compound & case & functional & remark & result \\
\hline
bare Cu(111) & reaction [C2H3O2]* + HfCp2Me2 → Me* + [C2H3O2]Hf(C5H5)2Me* (HfCp2Me2 = bis(cyclopentadienyl)dimethylhafnium) at a full inhibitor layer of acetic acid (bound by AcOH → C2H3O2* + ½ H2; 6.7 per nm²), less one molecule per cell,, 1.48 nm² cell & r²SCAN+rVV10 & not checked against measurements; from a constrained structure, not a true saddle & E$_{TS}$ − E(separated reactants) -0.09 eV; activation barrier from the adsorbed state 0.50 eV \\
rutile SnO$_2$(110) bearing 4.7 on-top (terminal) OH and 4.7 bridging OH per square nanometre & reaction O-H* + HfCp(NMe2)3 → O-Hf(NMe2)3* + CpH (with further changes of bonds; HfCp(NMe2)3 = (cyclopentadienyl)tris(dimethylamido)hafnium), surface cell area 1.29 nm² & optB88-vdW//r²SCAN+rVV10 & r2SCAN+rVV10 missed its lab check on barriers; a higher saddle may lie on the way; a lower path may exist; sensitive to the slab's thickness & E$_{TS}$ − E(separated reactants) -0.17 eV \\
bare TiN(100) & reaction LaCp3 → La(C5H5)2* + C5H5* (LaCp3 = tris(cyclopentadienyl)lanthanum) at a full inhibitor layer of butanethiol (bound by BuSH → C4H9S* + ½ H2; 5.6 per nm²), 1.78 nm² cell & rev-vdW-DF2//r²SCAN+rVV10 & not checked against measurements; a surface atom is drawn up, over an unknown barrier; its electronic state is in doubt; the inhibitors move aside, over an unknown barrier; the reference layer relaxed to a lower form; the top may be a constrained point on the way into the layer & E$_{TS}$ − E(separated reactants) 8.52 eV; transition-state energy difference between the inhibited and uninhibited surfaces (inhibited − uninhibited, each at its best site) 9.06 eV \\
F-terminated amorphous HfO$_2$ (6.7 F nm⁻²) & reaction [C4H9S]* + MoCl5 → Cl* + [C4H9S]MoCl4 at a full inhibitor layer of butanethiol (bound by BuSH + F* → C4H9S* + HF; 4.2 per nm²), less one molecule per cell,, surface cell area 1.19 nm² & optB88-vdW//r²SCAN+rVV10 & not checked against measurements; from a constrained structure, not a true saddle; one patch of a glass that a learned potential made; the slab has a lower form; the top may be a constrained point on the way into the layer & E$_{TS}$ − E(separated reactants) -0.64 eV \\
wurtzite CoO(0001) with 5.7 bridging OH per nm² (a model of cobalt's native oxide) & reaction C3H9OSi* + H2O → C3H10OSi + OH* at a full inhibitor layer of (dimethylamino)trimethylsilane (bound by SiMe3(NMe2) + H* → SiC3H9* + C2H7N; 2.8 per nm²), 1.40 nm² cell & r²SCAN+rVV10 & this method missed its lab check on layers' densities and losses; a higher saddle may lie on the way; the saddle may be that of another motion; the top comes before the co-reactant splits & E$_{TS}$ − E(separated reactants) 0.16 eV \\
hydroxylated m-ZrO$_2$($\bar{1}$11) slab carrying 4.5 bridging OH per nm² & reaction O-H* + Zr(NMe2)4 → O-Zr(NMe2)3* + HNMe2 (Zr(NMe2)4 = tetrakis(dimethylamido)zirconium) at a full inhibitor layer of acetylacetone (enol) (bound by Hacac + OH* → C5H7O2* + H2O; 3.0 per nm²), surface cell area 1.33 nm² & r²SCAN+rVV10 & not checked against measurements; the inhibitors move aside, over an unknown barrier & E$_{TS}$ − E(separated reactants) 1.94 eV; activation barrier from the adsorbed state 2.61 eV; transition-state energy difference between the inhibited and uninhibited surfaces (inhibited − uninhibited, each at its best site) 4.52 eV; E(adsorbed products) − E(separated reactants) 1.82 eV; net reaction energy with reactants and products at infinite separation 0.88 eV \\
amorphous Al$_2$O$_3$ with 7.2 OH per 100 Å² of surface & reaction O-H* + MoCl5 → O-MoCl4* + HCl at a full inhibitor layer of trimethoxy(phenyl)silane (bound by SiPh(OMe)3 + H* → SiC8H11O2* + CH4O; 1.8 per nm²), less one molecule per cell,, surface cell area 1.11 nm² & r²SCAN+rVV10 & not checked against measurements; one patch of a glass that a learned potential made; the slab has a lower form & E$_{TS}$ − E(separated reactants) -1.02 eV; activation barrier from the adsorbed state 0.65 eV; transition-state energy difference between the inhibited and uninhibited surfaces (inhibited − uninhibited, each at its best site) 0.29 eV; E(adsorbed products) − E(separated reactants) -1.82 eV; net reaction energy with reactants and products at infinite separation -1.50 eV \\
amorphous SiO$_2$ with 4.1 OH per 100 Å² of surface & reaction O-H* + MoCl5 → O-MoCl4* + HCl at a full inhibitor layer of (dimethylamino)dimethyl(octyl)silane (bound by SiMe2(nOct)(NMe2) + H* → SiC10H23* + C2H7N; 2.8 per nm²), less one molecule per cell,, surface cell area 1.45 nm² & optB88-vdW//r²SCAN+rVV10 & not checked against measurements; one patch of a glass that a learned potential made; the reference layer relaxed to a lower form; the slab has a lower form & E$_{TS}$ − E(separated reactants) -0.12 eV; activation barrier from the adsorbed state 0.78 eV; transition-state energy difference between the inhibited and uninhibited surfaces (inhibited − uninhibited, each at its best site) 0.51 eV; E(adsorbed products) − E(separated reactants) -0.15 eV; net reaction energy with reactants and products at infinite separation -0.22 eV \\
bare Ru(0001) surface & reaction HfCp2Me2 → C12H15Hf* + H* (by C-H scission; HfCp2Me2 = bis(cyclopentadienyl)dimethylhafnium) at a full inhibitor layer of butanethiol (bound by BuSH → C4H9S* + ½ H2; 5.7 per nm²), surface cell area 1.57 nm² & r²SCAN+rVV10 & not checked against measurements; from a constrained structure, not a true saddle; the inhibitors move aside, over an unknown barrier & E$_{TS}$ − E(separated reactants) 4.93 eV; activation barrier from the adsorbed state 5.48 eV; transition-state energy difference between the inhibited and uninhibited surfaces (inhibited − uninhibited, each at its best site) 6.32 eV \\
bare W(110) surface & reaction MoO2Br2 → MoO2Br* + Br*, surface cell area 1.13 nm² & RPBE//r²SCAN+rVV10 & r2SCAN+rVV10 missed its lab check on barriers; a higher saddle may lie on the way; the saddle may be that of another motion & E$_{TS}$ − E(separated reactants) -3.29 eV; largest barrier from any local minimum along the path 0.10 eV \\
a-Si$_3$N$_4$ slab terminated by NH$_2$ (4.3 nm⁻²) and NH (4.3 nm⁻²) & reaction CCTBA → Co2(CO)5(C6H10)* + CO (CCTBA = dicobalt hexacarbonyl tert-butylacetylene), surface cell area 1.16 nm² & optB88-vdW//r²SCAN+rVV10 & r2SCAN+rVV10 missed its lab check on barriers; its edge-sharing tetrahedra may be unusually reactive; one patch of a glass that a learned potential made; the reference surface relaxed to a lower form; the slab has a lower form & E$_{TS}$ − E(separated reactants) 0.13 eV \\
distorted bare cubic TaN(100) surface & reaction [C2H3O2]* + MoO2Cl2 → Cl* + [C2H3O2]MoO2Cl* at a full inhibitor layer of acetic acid (bound by AcOH → C2H3O2* + ½ H2; 5.2 per nm²), surface cell area 1.54 nm² & optB88-vdW//r²SCAN+rVV10 & not checked against measurements; an unconfirmed saddle; the ideal slab's distortion is peculiar to this cell & E$_{TS}$ − E(separated reactants) 0.03 eV \\
Mo(110) with a (2×1) array of threefold-coordinated O adatoms at a coverage of 0.5 ML & reaction [C4H9S]* + Ru(EtCp)2 → EtCp* + [C4H9S]Ru(EtCp) (Ru(EtCp)2 = bis(ethylcyclopentadienyl)ruthenium) at a full inhibitor layer of butanethiol (bound by BuSH → C4H9S* + ½ H2; 5.0 per nm²), less one molecule per cell,, surface cell area 1.82 nm² & rev-vdW-DF2//r²SCAN+rVV10 & not checked against measurements; a higher saddle may lie on the way; from a constrained structure, not a true saddle; the reference layer relaxed to a lower form & E$_{TS}$ − E(separated reactants) 3.08 eV; activation barrier from the adsorbed state 3.65 eV \\
bare Ir(111) surface & reaction Ru(EtCp)2 → Ru(EtCp)* + EtCp* (Ru(EtCp)2 = bis(ethylcyclopentadienyl)ruthenium), surface cell area 1.02 nm² & RPBE//r²SCAN+rVV10 & r2SCAN+rVV10 missed its lab check on barriers; a higher saddle may lie on the way; crowded by its periodic images & E$_{TS}$ − E(separated reactants) 1.17 eV \\
amorphous MoO$_3$ with 4.1 OH/nm² (model of the native oxide on Mo) & reaction Ru(tmm)(CO)3 → Ru(tmm)(CO)2* + CO (Ru(tmm)(CO)3 = tricarbonyl(trimethylenemethane)ruthenium) at a full inhibitor layer of butylphosphonic acid (bound by BuPO3H2 + OH* → PC4H10O3* + H2O; 3.4 per nm²), surface cell area 1.46 nm² & HSE06-D3(BJ)//r²SCAN+rVV10 & not checked against measurements; from a constrained structure, not a true saddle; one patch of a glass that a learned potential made & E$_{TS}$ − E(separated reactants) 1.99 eV; activation barrier from the adsorbed state 2.51 eV; transition-state energy difference between the inhibited and uninhibited surfaces (inhibited − uninhibited, each at its best site) 0.96 eV \\
amorphous WO3 with 4.1 OH per nm² (a model of tungsten's native oxide), carrying the product of O-H* + Mo(MeCp)(CO)2(NO) → O-Mo(CO)2(NO)* + MeCpH & reaction Mo(CO)2(NO)* + H2 → MoH(CO)2(NO)* + H* (with that H on an atom that held the fragment), surface cell area 1.46 nm² & HSE06-D3(BJ)//r²SCAN+rVV10 & not checked against measurements; a lower path may exist; one patch of a glass that a learned potential made; the path was followed in a higher electronic state; the precursor's own reaction is doubtful & E$_{TS}$ − E(separated reactants) 1.19 eV \\